compound  space group  case  theory  remark  result
2D PbSnSeTe sheet with the SnS prototype structure, Sn and Te on the upper face and Pb and Se on the lower face  -  in a form that is relaxed from a start with the two planes slid opposite ways, and the metals close together between the chalcogens, on the polar form's lattice  r²SCAN  not checked against measurements  energy relative to the polar form 328.36 meV per 4-atom cell
amorphous In-Zn oxide (In:Zn = 1:2)  -  Zn atom (bonded to 4 O; 2.84 Å from the defect) at an O vacancy holding two H (charge +2; as one H on metal and a hydroxyl; the missing O was bonded to 2 In and 2 Zn; nearest metals Zn at 1.9 Å, In at 2.4 Å, Zn at 2.7 Å, In at 2.7 Å and Zn at 3.1 Å)  LAK on r²SCAN geometries  such values missed their lab check; a learned potential made the glass  quadrupole coupling C_Q of ⁶⁷Zn 19.7 MHz
rhombohedral GaInZnO<sub>4</sub>  R3m  arsenic dopant on an indium site (AsIn), ordered model, charge +2  r²SCAN + T-matrix  not checked against measurements; the defect's scattering is probably a little low; a charged defect's resonance can depend on the cell's size; the real, disordered material conducts heat much less well  lowest resonant phonon-scattering frequency (sharp or broad, from the scattering phase shifts) 2.5 THz
the reaction Al(N(CH3)2)3* + ZrI4* → Al(N(CH3)2)3I* + ZrI3* on Al-terminated D023-ZrAl3(110)  -  -  harmonic transition-state theory on optB88-vdW//rev-vdW-DF2  the same calculation in rev-vdW-DF2 missed its lab check on barriers; a lower path, on which other bonds change too, may exist  log10 of the forward rate constant in s⁻¹ (200 °C, per site at unit coverages) -2.8; log10 of the forward rate constant in s⁻¹ (300 °C, per site at unit coverages) -0.1; log10 of the forward rate constant in s⁻¹ (400 °C, per site at unit coverages) 1.8; log10 of the backward rate constant in s⁻¹ (300 °C, per site at unit coverages) 5.1
Nb  Im-3m  Pt on Nb's site at the 1/2⟨111⟩ edge dislocation, Burgers vector 1/2⟨111⟩, line along ⟨112⟩, glide plane (110), one defect per 8.0 Å of line  GGA-PBEsol  -  distance from Pt to its nearest atom (at the core) 2.58 Å; Löwdin charge of Pt (at the core) 0.40 e; distance of its best site from the core's centre 0.8 Å; excess Voronoi volume of its best site in the clean core -3.1 %
pristine (001) facet of m-HfO<sub>2</sub>  -  C atom (bonded to 2 H, C and Ga; one of 2 alike) of intact adsorbed GaEt3, coverage 0.95 per nm²  r²SCAN+rVV10  the surface is metastable, as it has a lower form  shortest bond length C-H 1.09 Å; longest bond length C-H 1.10 Å; bond length C-C 1.53 Å; bond length C-Ga 1.98 Å; height above the adsorbate-free surface's top heavy atom 2.3 Å
(Mg, Hf)-codoped wurtzite AlN (12.5% and 12.5% of cation sites, respectively) with alternating doped and undoped basal planes  -  stress-free, Al36Mg6Hf6N48 cell, uniform polarization reversal through the layered hexagonal structure  r²SCAN+rVV10  this method missed its lab check; real films switch at far lower fields  intrinsic coercive field from the path's steepest slope (forward) 22.3 MV/cm; intrinsic coercive field from the path's steepest slope (backward) 22.3 MV/cm
trigonal Al<sub>3</sub>Ni<sub>2</sub>  P-3m1  tungsten dopant on a nickel site (WNi)  r²SCAN  -  Bader charge of W -3.62 e; magnetic moment of W 0 μB; relaxation volume 12.8 Å³; shortest W-Al distance 2.51 Å; shortest W-Ni distance 2.67 Å
gas-phase ion-pair formation e⁻ + InF3(NCMe) → InF3⁻ + MeCN⁺ + e⁻  -  NCMe: acetonitrile  CCSD(T)//ωB97X-D3(BJ)  not checked against measurements  thermochemical threshold energy at 0 K 10.83 eV
GaAs(110) + 3.0 H/nm² (adsorbed on the bare surface)  -  1.35 nm² cell  RPBE//r²SCAN+rVV10  r2SCAN+rVV10 missed its lab check on level shifts  shift of the vacuum level from the unmodified surface (against the potential deep in the slab) -0.05 eV
a-In-Zn-O (cation ratio In:Zn = 1:5)  -  O atom (neighbours Zn at 1.90 Å (which has 3 O), Zn at 1.92 Å (3 O), Zn at 1.98 Å (4 O), Zn at 2.01 Å (4 O); 3.5 Å from the defect) at an O vacancy holding one H (charge +1; as H on metal; the missing O was bonded to 1 In and 3 Zn; nearest metals In at 2.0 Å, Zn at 2.1 Å, Zn at 2.3 Å, Zn at 3.1 Å and Zn at 3.2 Å)  r²SCAN  such values missed their lab check; a learned potential made the glass  quadrupole coupling C_Q of ¹⁷O -2.07 MHz; field-gradient asymmetry η 0.38
hexagonal La<sub>2</sub>O<sub>3</sub>  -  aluminum–silicon complex (AlLa–SiLa), charge -1, C1 symmetry, local vibrational mode: the 3rd highest of 7, mainly a stretch of O-Si  r²SCAN  the structure may be metastable in r2SCAN  share of the mode's kinetic energy (on an O 1.72 Å from the defect's Si) 0.53; share of the mode's kinetic energy (on the defect's Si) 0.31; share of the mode's kinetic energy (on an O 1.71 Å from the defect's Si) 0.04; share of the mode's kinetic energy (on an O 1.78 Å from the defect's Si) 0.03; angle of the motion from the c axis (for the defect's Si) 46 degrees